Simulation summary

| compound | system | method | remark | result |
|---|---|---|---|---|
| pristine AlN(10-10) | surface N atom (bonded to 3 Al; level with the surface's top heavy atom; one of 6 alike) | PBEsol ΔSCF on r2SCAN+rVV10 geometries | its lab check passed, but had no case like this | N 1s photoelectron peak position on a vacuum-referenced binding-energy scale calibrated with one experimental line 400.46 eV; binding energy offset of the nitrogen 1s photoemission peak from the substrate's own peak -0.89 eV |
| NH<sub>2</sub>- and NH-covered beta-phase Si<sub>3</sub>N<sub>4</sub>(0001) (6.0 and 6.0 per nm², respectively) | surface N atom (bonded to 2 H and Si, and to F of the adsorbate; donating an H bond to F; level with the adsorbate-free surface's top heavy atom) beside reacted ClF3 (split into ClF2 (with no bond to the surface) and F (on N)), at a coverage of 0.67/nm² | r2SCAN ΔSCF on r2SCAN+rVV10 geometries | its lab check passed, but had no case like this; other products may be lower; less sure, as electrons probably drifted into a level that the hole pulls down | N 1s XPS binding energy referred to the vacuum level of the surface before adsorption and calibrated to a single measured peak 406.13 eV; binding energy offset of the nitrogen 1s photoemission peak from the substrate's own peak 5.71 eV; final-state (screening) contribution to the N 1s binding energy shift from the substrate line 0.47 eV |
| clean Cu(111) surface | N atom (bonded to 3 Si, and to Cu of the surface) of intact adsorbed trisilylamine, at a coverage of 1.14/nm² | PBEsol ΔSCF on r2SCAN+rVV10 geometries | its lab check passed, but had no case like this | binding energy of the N 1s photoemission line (zero at the Fermi level, calibrated using one measured line) 397.94 eV |
| amorphous Al<sub>2</sub>O<sub>3</sub> surface with F at an areal density of 7.2 atoms/nm² | N atom (bonded to 2 H and N, and to Al of the surface) of intact adsorbed N2H4, at a coverage of 0.90/nm² | HSE06 ΔSCF on r2SCAN+rVV10 geometries | its lab check passed, but had no case like this; one small patch, and a learned potential made the glass; the surface is metastable, as it has a lower form | N 1s XPS binding energy referred to the vacuum level of the surface before adsorption and calibrated to a single measured peak 408.41 eV |
| pristine GaN(10-10) | surface N atom (bonded to H and 3 Ga; level with the adsorbate-free surface's top heavy atom) beside reacted HBr (split into Br (on Ga) and H (on N)), at a coverage of 1.01/nm² | r2SCAN ΔSCF on r2SCAN+rVV10 geometries | its lab check passed, but had no case like this; other products may be lower | N 1s XPS binding energy referred to the vacuum level of the surface before adsorption and calibrated to a single measured peak 402.65 eV; binding energy offset of the nitrogen 1s photoemission peak from the substrate's own peak 0.87 eV; N 1s BE shift from the substrate line (initial-state part only) 0.15 eV; final-state (screening) contribution to the N 1s binding energy shift from the substrate line 0.72 eV |
| clean Ir(111) surface | N atom (bonded to 2 C and Ta; N-C 1.45 Å, N-Ta 2.08 Å) of intact adsorbed Ta(NMe2)5, at a coverage of 0.98/nm² | RPBE ΔSCF on r2SCAN+rVV10 geometries | its lab check passed, but had no case like this; partly dissociated, with a bond stretched by over 18%; the hole is probably overscreened in this small cell; a charge-transfer final state, so the main line may lie higher | binding energy of the N 1s photoemission line (zero at the Fermi level, calibrated using one measured line) 397.68 eV |
| bare hexagonal La2O3(0001) | N atom (in C2H6N; bonded to 2 C, and to 2 La of the surface) of the adsorbed product of the step SiMe3(NMe2) → SiMe3* + NMe2*, coverage 0.83 per nm² | r2SCAN ΔSCF on r2SCAN+rVV10 geometries | its lab check passed, but had no case like this; the product may have lower forms; a little less sure, as it converged slowly | N 1s XPS binding energy referred to the vacuum level of the surface before adsorption and calibrated to a single measured peak 401.61 eV |
| HfO<sub>2</sub>(-111) (monoclinic, hydroxylated, 2.3 terminal OH nm⁻² + 2.3 bridging OH nm⁻²) | N atom (in C7H12HfNO; bonded to 2 C and Hf, and to Hf of the surface) of the adsorbed product of the step O-Hf(C5H5)(NMe2)2* + H2O → O-Hf(C5H5)(NMe2)(OH)* + HNMe2 (earlier: HfCp(NMe2)3 binds at O-H and loses NMe2 as HNMe2), at a coverage of 0.76/nm² | r2SCAN ΔSCF on r2SCAN+rVV10 geometries | its lab check passed, but had no case like this; the product may have lower forms | N 1s XPS binding energy referred to the vacuum level of the surface before adsorption and calibrated to a single measured peak 403.12 eV |
| am-InGaZnO<sub>4</sub> with a surface OH concentration of 6.9 per nm² | N atom (bonded to 2 C and Sn) of intact adsorbed Sn(NMe2)4, at a coverage of 0.86/nm² | HSE06 ΔSCF on r2SCAN+rVV10 geometries | its lab check passed, but had no case like this; one small patch, and a learned potential made the glass; the surface is metastable, as it has a lower form; at best metastable, as a reacted form is lower | N 1s XPS binding energy referred to the vacuum level of the surface before adsorption and calibrated to a single measured peak 403.16 eV |
| pristine TiN(100) | surface N atom (bonded to 5 Ti, and to Zr of the adsorbate; 0.2 Å above the adsorbate-free surface's top heavy atom) beside intact adsorbed ZrCp(NMe2)3, at a coverage of 0.86/nm² | r2SCAN ΔSCF on r2SCAN+rVV10 geometries | its lab check passed, but had no case like this | binding energy of the N 1s photoemission line (zero at the Fermi level, calibrated using one measured line) 397.32 eV; binding energy offset of the nitrogen 1s photoemission peak from the substrate's own peak 0.11 eV; N 1s BE shift from the substrate line (initial-state part only) 0.19 eV; final-state (screening) contribution to the N 1s binding energy shift from the substrate line -0.08 eV |
| Ru(0001)-(2×2) with 0.25 ML of O in hcp sites | N atom (bonded to N and C, and to Ru of the surface) of intact adsorbed benzotriazole, at a coverage of 0.99/nm² | RPBE ΔSCF on r2SCAN+rVV10 geometries | its lab check passed, but had no case like this | binding energy of the N 1s photoemission line (zero at the Fermi level, calibrated using one measured line) 399.05 eV |
| gaseous pentakis(dimethylamido)tantalum (Ta(NMe2)5) | N atom (bonded to 2 C and Ta; N-C 1.45 Å, N-Ta 1.98 Å), isolated molecule | PBEsol ΔSCF on r2SCAN+rVV10 geometries | its lab check passed, but lacked some of these elements | N 1s photoelectron peak position on a vacuum-referenced binding-energy scale calibrated with one experimental line 403.45 eV; shift in N 1s core ionisation energy relative to nitrogen attached to 3 H in NH<sub>3</sub> gas -2.07 eV |
| NH<sub>2</sub>- and H-passivated Si(100)-2×1 (one of each per dimer, NH<sub>2</sub> lining one side of the row and H the other) | surface N atom (bonded to 2 H and Si, and to Si of the adsorbate; donating an H bond to N; 0.1 Å below the adsorbate-free surface's top heavy atom) beside intact adsorbed SiHCl3, at a coverage of 0.85/nm² | r2SCAN ΔSCF on r2SCAN+rVV10 geometries | its lab check passed, but had no case like this | N 1s XPS binding energy referred to the vacuum level of the surface before adsorption and calibrated to a single measured peak 403.31 eV |
| adsorbate-free CoSi<sub>2</sub>(111) cut to expose an intact Si-Co-Si sandwich layer | N atom (bonded to 2 H and N, and to Si of the surface) of intact adsorbed N2H4, at a coverage of 0.91/nm² | r2SCAN ΔSCF on r2SCAN+rVV10 geometries | its lab check passed, but had no case like this | binding energy of the N 1s photoemission line (zero at the Fermi level, calibrated using one measured line) 401.47 eV |
| bare C54-TiSi2(001) | N atom (in C12H29N3Ta; bonded to 2 C and Ta) of reacted Ta(NtBu)(NEt2)3 (split into C12H29N3Ta (on Si and Ti) and C4H10N (on Si and Ti)), coverage 0.64 per nm² | PBEsol ΔSCF on r2SCAN+rVV10 geometries | its lab check passed, but had no case like this; the thin slab distorts; the surface is metastable, as it has a lower form; other products may be lower | binding energy of the N 1s photoemission line (zero at the Fermi level, calibrated using one measured line) 398.26 eV |
| nitrided 4H-SiC(11-20)/SiO<sub>2</sub> stack | N atom (bonded to 1 H at 1.01 Å and 2 Si at 1.73 to 1.75 Å; bonded to the added H; 0.7 Å into the 4H-SiC from the interface) at a Si vacancy with added 4 H (charge 0; 1.9 Å into the 4H-SiC from the interface) in a stack | PBEsol ΔSCF on HSE06 geometries | atoms' shifts narrowly missed their lab check; one small model of the interface | N 1s XPS peak position in binding energy (4H-SiC VBM at zero, calibrated to one measured peak) 397.24 eV |